Computed values

1. Au2 Ba1 O4 Pb1 (space group No. 12), (010)-oriented surface, slab thickness = 5.7 Å: MACE-MPA-0 (machine-learned potential) γ_surf 0.38 J m⁻²
2. Ti2GeSi3 (space group C2), (100) surface, 4.2 Å film: DFT (PBEsol) γ_surf 1.75 J m⁻²
3. O6 Pb2 Sn1 Ti1 (space group No. 87), (100)-oriented surface, slab thickness = 8.5 Å: SevenNet-l3i5 (machine-learned potential) γ_surf 0.76 J m⁻²
4. Ir1 Ru1 (space group No. 164), (10-10)-oriented surface, slab thickness = 9.4 Å: DFT (PBEsol) γ_surf 3.23 J m⁻²
5. hcp gold, (0001)-oriented surface, slab thickness = 9.6 Å: EAM (force field) γ_surf 1.19 J m⁻²; vs experimental value: Au (fcc, Fm-3m): mean surface energy 1.4 J/m² (solid surface tension)
6. B1 scandium monoselenide, (001)-oriented surface, slab thickness = 16.2 Å: PET-OMat-S (machine-learned potential) γ_surf 0.24 J m⁻²
7. costibite (cobalt antimony sulfide), (100)-oriented surface, slab thickness = 3.6 Å: DFT (PBEsol) γ_surf 0.90 J m⁻²
8. tantala (space group No. 65), (010)-oriented surface, slab thickness = 6.5 Å: DFT (PBE) (remark: doubtful: it includes the strain energy of another functional's geometry) γ_surf 0.60 J m⁻²
9. Nb2 S5 (space group No. 5), (100)-oriented surface, slab thickness = 19.5 Å: DFT (r2SCAN) γ_surf 0.23 J m⁻²
10. thallium antimony telluride (space group No. 166), (11-20)-oriented surface, slab thickness = 6.7 Å: SevenNet-l3i5 (machine-learned potential) γ_surf 0.34 J m⁻²
11. gamma''-NbNi3 (space group No. 139), (100)-oriented surface, slab thickness = 3.6 Å: vdW-DF-C09 (remark: doubtful: it includes the strain energy of another functional's geometry) γ_surf 3.26 J m⁻²
12. HfPtSi (space group Pnma), (010) surface, 5.9 Å film: rev-vdW-DF2 (remark: doubtful: it includes the strain energy of another functional's geometry) γ_surf 2.52 J m⁻²